NbMoWCrN2 (P4mm)
functional: hybrid DFT (HSE06)
maximum spin magnetic moment on a single atom: 2.526 Bohr magnetons

Mn2SnS6 (C2/m), sheet, 1 layer
functional: DFT (LDA)
maximum spin magnetic moment on a single atom: 3.268 Bohr magnetons

NiVO4 (C2/m)
functional: hybrid DFT (HSE06)
maximum spin magnetic moment on a single atom: 0.919 Bohr magnetons

AgCu2MnSe4 (I-42m)
functional: hybrid DFT (HSE06)
maximum spin magnetic moment on a single atom: 3.732 Bohr magnetons

wolframite-type magnesium wolframate (P2/c), Y_Mg, 1 in 4
functional: DFT-PBEsol
remark: doubtful: differences from other cells or methods may come from unequal k-meshes, smearings or other settings
maximum spin magnetic moment on a single atom: 0.200 Bohr magnetons

CrPO5 (Cc)
functional: HLE16
maximum spin magnetic moment on a single atom: 1.863 Bohr magnetons

Zr3CoAl3Sn2 (P-62m), (10-10) surface plane, 6.0 Å film
functional: DFT (r2SCAN)
maximum spin magnetic moment on a single atom: 0.000 Bohr magnetons

RbZn2BO3Br2 (R32), Ga_Zn, 1 in 8
functional: hybrid DFT (HSE06)
remark: doubtful: the result may have an error that comes from the set-up or the analysis
maximum spin magnetic moment on a single atom: 0.212 Bohr magnetons

post-perovskite calcium iridate, (110) surface plane, 6.0 Å film
functional: DFT (r2SCAN)
remark: doubtful
maximum spin magnetic moment on a single atom: 0.372 Bohr magnetons

URh2Ge2 (P4/nmm), (100) surface plane, 6.2 Å film
functional: DFT (r2SCAN)
remark: not the ground state; doubtful: the cell's symmetry or starting geometry may have kept it from a lower structure
maximum spin magnetic moment on a single atom: 2.652 Bohr magnetons

Li14Mn2O9 (P-3)
functional: DFT (r2SCAN)
maximum spin magnetic moment on a single atom: 3.974 Bohr magnetons

NaNiAsO4 (R-3)
functional: BLYP
maximum spin magnetic moment on a single atom: 1.567 Bohr magnetons

Ag2HfCl6, Pb_Ag in a sheet, 1 in 8
functional: HISS
maximum spin magnetic moment on a single atom: 0.134 Bohr magnetons

MnCo3Ga2 (Cmmm), (010) surface plane, 5.9 Å film
functional: hybrid DFT (HSE06)
maximum spin magnetic moment on a single atom: 3.490 Bohr magnetons

VSb2Se4 (C2/m)
functional: DFT (LDA)
maximum spin magnetic moment on a single atom: 2.978 Bohr magnetons

NaGdSe2 (R-3m)
functional: PBEsol+D3(BJ)+U+SOC
maximum spin magnetic moment on a single atom: 6.836 Bohr magnetons
maximum absolute site-resolved orbital moment m_orb: 0.007 Bohr magnetons